{"compound": "polar orthorhombic (Pca21) HfO2 with Ba on 3.12% of the cation sites and compensating vacancies on 1.56% of the O sites", "system": "(001) film at -2% biaxial strain, one quasi-random Hf31BaO63 cell, uniform polarization reversal through the tetragonal structure", "method": "r²SCAN+rVV10", "remark": "the tetragonal structure is distorted", "average anion displacement relative to the cations [Å]": 0.549, "average dynamical charge per anion along the switching path [e]": -2.02}
{"compound": "Si vacancy close to the SiO2/strained Si0.75Ge0.25(110) interface (in-plane lattice constant of Si)", "system": "4.5 Å into the Si0.75Ge0.25 from interface 2, at a site bonded to 1 Ge + 3 Si, Fermi level at the VBM of Si0.75Ge0.25, against Si", "method": "HISS", "remark": "one site in one model; not checked against measurements", "E_form(q = +1) [eV]": 4.05, "E_form(q = -1) [eV]": 4.72}
{"compound": "Ag3Sb", "space_group": "Pmmn", "system": "r2SCAN structure, axes a < c < b", "method": "r²SCAN + SOC + Boltzmann transport with a constant relaxation time", "remark": "the same calculation in r2SCAN missed its lab check on Hall coefficients for a constant mean free path; a component's sign depends on the scattering that is assumed", "low-field Hall coefficient R0 for H ∥ a at T = 295 K [×10⁻¹⁰ m³/C]": -26.9, "ordinary Hall coefficient R0 at 295 K in a weak field parallel to b (negative for electron-like carriers) [×10⁻¹⁰ m³/C]": -2.08, "initial slope dρ_H/dB of the ordinary Hall resistivity at 295 K for B ∥ c (negative if electron-like) [×10⁻¹⁰ m³/C]": -9.15, "295 K ordinary Hall coeff. (low field, avg. over directions, − for electrons, + for holes) [×10⁻¹⁰ m³/C]": -12.7}
{"compound": "HCHO adsorbed on Mo(321)", "method": "r²SCAN+rVV10//rev-vdW-DF2", "remark": "the same calculation in rev-vdW-DF2 missed its lab check on binding energies", "harmonic free energy of adsorption at 10 Pa and 200 °C [eV]": -1.57, "harmonic free energy of adsorption at 10 Pa and 300 °C [eV]": -1.31, "harmonic free energy of adsorption at 10 Pa and 400 °C [eV]": -1.05}
{"compound": "AlN(0001) (3 NH2 + 1 NH3 on every four surface Al atoms) with the surface product of N-H* + MoOCl4 → N-MoOCl3* + HCl", "system": "H2 adsorbed, 1.00 nm² cell", "method": "HSE06-D3(BJ)//r²SCAN+rVV10", "remark": "not checked against measurements; the polar slab has an unscreened field; the precursor's own reaction is doubtful; the reference surface relaxed to a lower form", "adsorption energy for molecular (undissociated) adsorption, negative if favourable [eV]": -0.09}
{"compound": "gas-phase CF3⁺ formation via e⁻ + (CF3)2CHOH → CF3CHOH + CF3⁺ + 2e⁻", "system": "parent molecule: hexafluoroisopropanol", "method": "PBE0-D3(BJ)//ωB97X-D3(BJ)", "thermochemical threshold Eth(0 K) [eV]": 12.65}
{"compound": "amorphous WO3 with 4.1 OH per nm² (a model of tungsten's native oxide)", "system": "reaction O-H* + MoO2Cl2 → O-MoO2Cl* + HCl at a full inhibitor layer of (dimethylamino)trimethylsilane (bound by SiMe3(NMe2) + H* → SiC3H9* + C2H7N; 2.7 per nm²), less one molecule per cell,, 1.46 nm² cell", "method": "r²SCAN+rVV10", "remark": "one patch of a glass that a learned potential made", "r‡(H–Cl) for the reacting atoms [Å]": 1.44, "r‡(Mo–O) for the reacting atoms [Å]": 1.91, "r‡(O–H) for the reacting atoms [Å]": 1.31, "r‡(Mo–Cl) for the reacting atoms [Å]": 2.92}
{"compound": "copper dialuminide", "space_group": "I4/mcm, #140", "system": "suspended 0.96 nm diameter [001]-oriented nanowire, 24 atoms per repeat, as Al16Cu8", "method": "RPBE on rescaled r²SCAN geometries", "remark": "partly reconstructed from the ideal cut", "density of states at the Fermi level [states/(eV atom)]": 0.357}